DFT results

Co<sub>2</sub>SiGe (space group Pm), m/n superlattice, m = 4, n = 4 by HSE06 → calculated VBM–CBM gap 0.00 eV
SrCdBiH (space group P4/nmm) by M08-SO → calculated VBM–CBM gap 2.81 eV
Mo<sub>2</sub>CoCu (space group Pmm2) by HSE06 → calculated VBM–CBM gap 0.00 eV
CuAuS<sub>2</sub>F<sub>2</sub> (space group P2/m), m/n superlattice, m = 1, n = 1 by HSE06+D3(BJ) → calculated VBM–CBM gap 0.00 eV
Cs<sub>2</sub>LuScTe<sub>4</sub> (space group R-3m), m/n superlattice, m = 1, n = 1 by HSE12s → calculated VBM–CBM gap 1.81 eV
CdTiAl2 (space group P4/mmm) by HSE06 → calculated VBM–CBM gap 0.00 eV
BaSrGaNbO<sub>6</sub> (space group F-43m), m/n superlattice, m = 1, n = 1 by HSE06 → calculated VBM–CBM gap 4.95 eV
InAl<sub>2</sub>NAs<sub>2</sub> (space group P3m1) by HSE06 → calculated VBM–CBM gap 0.00 eV
InSb<sub>2</sub>Se, sheet, bilayer, 180° twist, Sb on top of Se by HSE06+D3(BJ) → calculated VBM–CBM gap 0.00 eV
Y<sub>3</sub>PSb<sub>2</sub> (space group I4/mmm) by LDA → calculated VBM–CBM gap 0.00 eV
CrMoP<sub>2</sub> (space group P-6m2), m/n superlattice, m = 2, n = 2 by HSE06 → calculated VBM–CBM gap 0.00 eV
CsLaS<sub>2</sub> (space group R-3m) by PBEsol+SOC → calculated VBM–CBM gap 2.29 eV
Cr<sub>5</sub>Sn (space group Cmmm) by HSE06 → calculated VBM–CBM gap 0.00 eV
Zr<sub>4</sub>RhAg (space group Cmmm) by LDA → calculated VBM–CBM gap 0.00 eV
NaCuClI (space group P3m1) by B1WC → calculated VBM–CBM gap 2.82 eV
alpha-MoB2 (space group P6/mmm) by rVV10 → calculated VBM–CBM gap 0.00 eV; vs experimental value: band gap 0 eV (hexagonal, metallic, no gap)